Computed values

At the binary-encounter-Bethe (BEB) theory on G0W0 levels//ωB97X-D3(BJ) level, gaseous YCp2 (name: bis(cyclopentadienyl)yttrium) (remark: not checked against measurements) shows a ⟨σ_ion v⟩ for Maxwellian electrons at kT_e = 2 eV of 4.9e-15 m³/s, a ⟨σ_ion v⟩ for Maxwellian electrons at kT_e = 3 eV of 1.9e-14 m³/s, a ⟨σ_ion v⟩ for Maxwellian electrons at kT_e = 5 eV of 7.1e-14 m³/s and a ⟨σ_ion v⟩ for Maxwellian electrons at kT_e = 10 eV of 2.6e-13 m³/s. At the r²SCAN+rVV10 level, the reaction O-H* + SiMe(NMe2)3 → O-SiMe(NMe2)2* + HNMe2 (first ligand exchange) on hydroxylated α-Al2O3(0001), with 15.3 bridging OH per nm² (1.37 nm² cell) shows a position of the slab's highest filled level on the vacuum scale prior to the reaction step of -5.57 eV, a pre-reaction slab LUMO (vs. vacuum) of -0.60 eV and an out-of-plane dipole moment change per cell from the starting surface to the transition state (outward positive) of -0.31 e Å. According to harmonic transition-state theory on r²SCAN+rVV10//rev-vdW-DF2, loss of CO from adsorbed Co(CH2CHCH2)(CO)3, giving Co(CH2CHCH2)(CO)2* and CO*, on Si-terminated CoSi2(111) already carrying 2.7 N(CH3)2 per nm² (periodic surface cell of 1.49 square nanometres) (remark: the same calculation in rev-vdW-DF2 missed its lab check on clean surfaces' barriers; the path may rise further; any barrier to entering the layer is left out; only an estimate, as no saddle converged; may be too fast, as any rise to the separated fragments isn't counted) has a log10 of the probability of reaction per impinging gas molecule at 300 °C, provided the layer does not block it of -2.1. At the HISS level, the chlorine-bismuth pair (Cl_i–Bi_Si) in Si (spin state with total moment 0 μB for defect charge +2 and 1 μB for defect charge +1) (remark: one charge is never the lowest (negative U); the pair isn't bound at some charges; such values missed their lab check) shows an E_rel (q = +2, from the q = +1 geometry) of 0.36 eV, a Huang–Rhys factor for lattice relaxation after the charge-state change +1 → +2, evaluated in charge state +2 of 14, an effective phonon energy ħΩ in charge state +2, along the +2/+1 configuration coordinate of 25 meV, an effective phonon energy ħΩ in charge state +1, along the +2/+1 configuration coordinate of 15 meV and a free-to-bound emission linewidth at 0 K (hole capture in charge state +1) of 0.22 eV. According to DFT-r2SCAN, an O atom (bonded to 1 In and 3 Zn; 3.43 Å from the defect) at an O vacancy (charge +2; the missing O was bonded to 3 In and 1 Zn; nearest metals In at 2.3 Å, Zn at 2.4 Å, In at 2.7 Å, In at 2.8 Å and In at 3.0 Å) in non-crystalline In-Zn oxide of metal composition In:Zn = 2:1 (remark: not checked against measurements; a learned potential made the glass; includes a lasting rearrangement of the glass; without the cell's charged background, about 0.2 eV higher per unit of positive charge; with the core hole its sign may differ) has an initial-state chemical shift of the O 1s binding energy from its mean in the defect-free film of 0.18 eV and an initial-state O 1s core-level shift (CLS) from the same atom's binding energy in the pristine structure of 0.17 eV. At the PBEsol on HSE06 geometries level, a substitutional selenium impurity at the nitrogen site in AlN (charge 0, spin 1/2, about Cs symmetry, nucleus: Al with 3 N at 1.88 to 1.89 Å, 1 Se at 2.36 Å and 2 Al at 2.62 to 2.64 Å, with the most spin) shows a site spin magnetisation (Voronoi-cell integration) of 0.235 electrons. At the PBEsol on HSE06 geometries level, a substitutional tin impurity at the hafnium site in zircon-type HfSiO4 (charge +1, spin 1/2, about C1 symmetry, nucleus: O with 1 Si at 1.66 Å and 1 Hf at 2.12 Å, with the most spin) shows a ¹⁷O Fermi contact term of -28.5 MHz, an anisotropic ¹⁷O hyperfine coupling constant b (A∥ = a + 2b) of -60.1 MHz, a ¹⁷O NQCC of -5.45 MHz and a site spin magnetisation (Voronoi-cell integration) of 0.390 electrons. According to RPBE on r²SCAN geometries, Pd migration by the interstitial mechanism in Ti2CN (I41/amd) (an ordered alloy) (remark: not checked against measurements) has an activation energy for migration in the [100] direction of 1.88 eV, a 3D migration barrier of 2.14 eV, a solution energy at the highest saddle point, relative to bulk Pd of 9.43 eV, an energy cost of the true interstitial over the most stable form, where it replaces a host atom on its site of 1.26 eV and a migration barrier for purely interstitial diffusion, without occupying a host lattice site of 0.62 eV. At the DFT-HSE06 level, P21/c-phase HfO2 with 3.12% of cation sites La, 3.12% of cation sites Y and 1.56% of O sites vacant to compensate charge (fully relaxed, single Hf30LaYO63 SQS) (remark: not checked against measurements) shows a min(apc, bpc, cpc) of 5.150 Å, an intermediate pseudo-cubic cell parameter of 5.200 Å and a largest pseudocubic lattice parameter of 5.323 Å. According to r²SCAN+rVV10//rev-vdW-DF2, CHOH/Ir(111) with 1.9 acac nm⁻² preadsorbed (1.61 nm² cell, acac: acetylacetonate) (remark: the same calculation in rev-vdW-DF2 missed its lab check on clean surfaces) has a formation energy taking CH4(g), H2O(g) and H2(g) as reference states of 0.90 eV. According to optB86b-vdW on r²SCAN geometries, gallium diffusing by the vacancy mechanism in TaC (Fm-3m, #225) (substitutional on the C site, paired with V_C) (remark: not checked against measurements; activation energies built on it missed their lab check) has a 3D migration barrier of 3.42 eV and a peak energy of the highest impurity–vacancy exchange step, measured from the most strongly bound impurity–vacancy pair of 3.42 eV. At the PBEsol on r²SCAN geometries level, Ru migration by the vacancy mechanism in ZrSi2 (Cmcm) (on Zr's site, paired with a vacancy of Zr, axes c < a < b, rich limits set by the pure elements or spontaneous vacancies, ignoring other compounds) (remark: the same calculation in r2SCAN missed its lab check; diffusion in real samples may be far faster) shows a diffusion activation energy at the equilibrium vacancy concentration under Zr-rich conditions of 7.18 eV and a diffusion activation energy at the equilibrium vacancy concentration under Si-rich conditions of 4.90 eV. At the RPBE level, boundary diffusion of In in fcc Cu along the Σ11 (113)[1-10] symmetric tilt boundary (remark: the same calculation in r2SCAN missed its lab check) shows a [1-10] diffusion activation energy, migration plus any defect formation of 1.15 eV, a [33-2] diffusion activation energy, migration plus any defect formation of 1.47 eV, a minimum activation energy over directions, referenced to bulk diffusion of -0.32 eV and a Qgb,min − Q_bulk + E_seg of -0.62 eV. At the r²SCAN+rVV10 level, the reaction In(CH3)3(g) → In(CH3)2* + CH3* (dissociative adsorption; In(CH3)2 goes to the P atom and CH3 to the Ga atom) at two bonded surface atoms (bare Ga and bare P) on clean GaP(110) (1.25 nm² cell) shows a newly formed In–P bond distance in the final state of 2.54 Å and a newly formed C–Ga bond distance in the final state of 1.98 Å. At the rev-vdW-DF2 level, the dissociation of adsorbed SiH3Cl into adsorbed SiH2Cl and H on the Br-covered, Si-terminated Mo3Si(110) surface (7.4 Br nm⁻²) (periodic surface cell of 1.35 square nanometres) (remark: the layer rearranges into a higher form than its reference, and a lower one may exist) shows a silicon-hydrogen distance in the activated complex (bond being broken) of 2.07 Å, a magnitude of the TS imaginary frequency with the slab atoms held fixed of 410 cm-1, a q_ads(TS), net Bader charge of -0.36 e and a ZPE correction to Ea,fwd of -0.06 eV. According to ωB97M-V//ωB97X-D3(BJ), gaseous Cu(CH3N(CH3)NH)(dmap) (dmap: 1-dimethylamino-2-propoxide) has a multiplicity of the most stable spin state of 2. According to B3LYP-D4/C-PCM, the second intermediate of the SiF3–N(SiH3)2 cluster (modelling silicon nitride) during hydrolytic cleavage of its Si–N bond in water (2 further explicit waters, in pure water, associative path; at this point: adduct) has a Si–N distance to the leaving group of 1.779 Å. At the DFT-r2SCAN level, F at the hcp Ru Σ7(0001) twist boundary (solute coverage 0.75 atoms/nm²) (remark: this method missed its lab check) shows a most negative segregation energy among the sites, from the most stable site in bulk Ru (negative = attractive) of -1.61 eV. According to DFT-r2SCAN, a Ga atom (bonded to 4 O; 3.62 Å from the defect) at an O vacancy holding one H (charge +1; as H on metal; the missing O was bonded to 2 Ga and 1 Zn; nearest metals Ga at 1.6 Å, Zn at 2.4 Å, Ga at 2.4 Å, Ga at 3.1 Å and Ga at 3.1 Å) in amorphous Ga-Zn oxide (Ga:Zn = 2:1) (remark: such values missed their lab check; a learned potential made the glass) has a ⁷¹Ga QCC (C_Q) of -17.7 MHz and a η (EFG) of 0.41. According to HSE06 on r²SCAN geometries, an O atom (bonded to 1 In, 1 Ga and 2 Zn; 3.66 Å from the defect) at interstitial H (charge -1; as a hydroxyl; nearest metals In at 2.4 Å, In at 2.6 Å, Zn at 2.6 Å, Zn at 2.8 Å and Ga at 2.9 Å) in amorphous InGaZnO4 cooled from the melt at 270 K/ps (remark: such values missed their lab check; a learned potential made the glass; it may ionize in a larger cell; metals trap two of the electrons, and in HSE06 such forms are almost never as stable as charge +1; includes a lasting rearrangement of the glass) has an electric quadrupole coupling constant C_Q of the O-17 nucleus of -2.61 MHz. According to HSE06 on r²SCAN geometries, a Ga atom (neighbours O at 1.82, 1.85, 1.88 and 1.88 Å; nearest metal Ga at 2.90 Å; 3.18 Å from the defect) at an O vacancy with one H 2.5 Å away (charge 0; as H on metal; the missing O was bonded to 3 Ga; the metals nearest to the vacant site are Ga at 1.8 Å, Ga at 1.8 Å, Ga at 2.5 Å, Ga at 3.1 Å and Ga at 3.4 Å) in amorphous Ga2O3 (a-Ga2O3) (remark: a learned potential made the glass; this form is never the stable one in HSE06) has a s-channel spin population in the atom's projector augmented-wave sphere of 0.004 electrons, a p spin population ρp inside the atom's PAW sphere of 0.005 electrons and an on-site d spin population (PAW sphere) of 0.001 electrons. According to ωB97M-V/SMD//B3LYP-D4, the aqueous cleavage of the Si-O bond of Si(NH2)3-OSiH3 (a cluster model of silicon oxynitride) by HF with HCl (3 further explicit waters, etchant at 1 mol/L, its parts already together, associative path) (remark: this method missed its lab check; in ωB97M-V/SMD it lies below a neighboring minimum, so is no barrier from that side) has a Gibbs free energy of TS3 (H transfer) relative to the separated reactants at 25 °C of -84.0 kJ mol⁻¹ and a ΔG(TS5, Si-O breaking) at 25 °C relative to separated reactants of -74.8 kJ mol⁻¹. At the r²SCAN with HSE06 band edges level, platinum at an interstitial site in normal spinel MgAl2O4 (remark: a lower state may be missing) shows a ZPL (e⁻ capture at q = +1) of 3.68 eV, a lattice relaxation energy for electron capture by the +1 charge state of 1.13 eV, a mean phonon energy of the q → q − 1 electron-capture transition with q = +1 of 81 meV, a lower bound on the Huang–Rhys factor S for electron capture in charge state +1 of 14.0, a classical energy barrier to non-radiative electron capture by the defect in charge state +1 of 1.44 eV and an emission FWHM at room temperature for electron capture in charge state +1 of 0.74 eV. At the DD-PBE0 on HSE06 geometries level, the tantalum-nitrogen pair (Ta_Hf–N_O) in polar orthorhombic HfO2 (Pca2_1, #29) (charge +1, spin 1/2, on the O site with 3 Hf at a mean 2.10 Å, about C1 symmetry, nucleus: N with 1 Ta at 2.00 Å and 2 Hf at 2.25 to 2.26 Å, part of the defect and with the most spin) (remark: the electron may be partly the host's own) shows an isotropic part of the nitrogen-14 hyperfine tensor of 20.1 MHz, a dipolar hyperfine coupling T of ¹⁴N (A∥ = A_iso + 2T) of 36.8 MHz, a quadrupolar coupling constant CQ for nitrogen-14 of 5.59 MHz and a site spin magnetisation (Voronoi-cell integration) of 0.820 electrons. At the HSE06 ΔSCF on r²SCAN geometries level, the zirconium-zirconium pair (Zr_Sc–Zr_Sc) in cubic Sc2O3 (charge -2, on the Sc site with 6 O at 2.08 to 2.16 Å, atom: Zr with 6 O at 2.04 to 2.46 Å, part of the defect) (remark: such values missed their lab check, which had only other elements; less sure, as charge may have moved towards the hole) shows a Zr 3d XPS chemical shift vs. Zr on the Sc site (q = +1) of -3.43 eV. At the PBEsol ΔSCF on r²SCAN geometries level, a substitutional titanium impurity at the aluminum site in AlAs (charge +1, atom: Al with 4 As at 2.45 to 2.50 Å, 4.0 Å from the defect) (remark: such values missed their lab check, which had only other elements; one k-point can split like atoms by about 0.3 eV) shows a change in aluminum 2p binding energy from its perfect-crystal value of 0.33 eV. According to HSE06 ΔSCF on r²SCAN geometries, an O atom (of a hydroxyl; neighbours Zn at 2.05 Å (which has 4 O), Zn at 2.15 Å (4 O), In at 2.30 Å (5 O); H at 0.970 Å; 0.97 Å from the defect) at interstitial H (charge -1; as a hydroxyl; nearest metals Zn at 2.6 Å, Zn at 2.7 Å, Ga at 2.7 Å, In at 2.8 Å and Ga at 2.9 Å) in amorphous 1:3:2 indium-gallium-zinc oxide (remark: a learned potential made the glass; metals trap two of the electrons, and in HSE06 such forms are almost never as stable as charge +1; without the cell's charged background, about 0.2 eV higher per unit of positive charge) has a ΔBE(O 1s) relative to the O mean in the defect-free film of 0.41 eV. At the optB88-vdW//rev-vdW-DF2 level, the reaction Ru(Me-amd)2(CO)2* → Ru(Me-amd)2(CO)* + CO* on Ru/Si-terminated CsCl-type RuSi(110) (Me-amd: N,N'-dimethylacetamidinate) (remark: the same calculation in rev-vdW-DF2 missed its lab check; the barrier may be too low, as DFT didn't follow the whole path) shows an Ea from the adsorbed reactant of 0.02 eV and an apparent activation energy relative to the gas-phase reactant of -1.36 eV. At the DFT-r2SCAN level, the fluorine-calcium pair (F_N–Ca_Ga) in GaN (charge -1, atom: Ca with 1 F at 2.14 Å and 3 N at 2.21 to 2.26 Å, part of the defect) shows a net Bader charge on Ca in the ground state of 1.44 e. According to transition-state theory on r²SCAN+rVV10, the reaction Si-O + H2S → Si-SH + H-O of one molecule with one Si-O bond in Si32C16O48H32 supercell representing OSG (SiCOH) with one CH2 bridge per three oxygen bridges (scission of a representative 1.62 Å bond, with 3 O and 1 C around the attacked silicon and 2 Si subtending 133° at the leaving oxygen) (remark: not checked against measurements; the glass is a bond-switching model; the attacked bond doesn't fully break; no tunnelling or back reaction) has a log₁₀ A (pre-exponential factor A in s⁻¹, with zero-point correction, 25 °C) of 10.5, an intrinsic rate constant at 400 °C with the molecule in place at the bond (log10 of the value in s⁻¹) of -10.4, a base-10 logarithm of the per-bond reaction rate in s⁻¹ under equilibrium with the gas phase (p = 1 bar, T = 400 °C) of -13.1, a log₁₀ A (pre-exponential factor A in s⁻¹, with zero-point correction, 400 °C) of 10.9, an intrinsic rate constant at 900 °C with the molecule in place at the bond (log10 of the value in s⁻¹) of -1.2 and a base-10 logarithm of the per-bond reaction rate in s⁻¹ under equilibrium with the gas phase (p = 1 bar, T = 900 °C) of -5.3. According to DFT-r2SCAN, the 14 O atoms (those within 4 Å of the defect) at an O vacancy holding one H (charge +1; as H on metal; the missing O was bonded to 1 In and 2 Ga; nearest metals Ga at 1.6 Å, In at 2.5 Å, Ga at 2.8 Å, Ga at 2.8 Å and In at 3.2 Å) in amorphous 2:3:1 indium-gallium-zinc oxide (remark: not checked against measurements; a learned potential made the glass; includes a lasting rearrangement of the glass; without the cell's charged background, about 0.2 eV higher per unit of positive charge) has an average initial-state O 1s core-level binding energy shift relative to the same atoms in the defect-free structure of 0.13 eV. According to RPBE on r²SCAN geometries, a substitutional lanthanum impurity at the ruthenium site in Ru2Al3 (I4/mmm, #139) (remark: not checked against measurements) has a solution energy of La relative to bulk La and bulk Ru of 4.20 eV.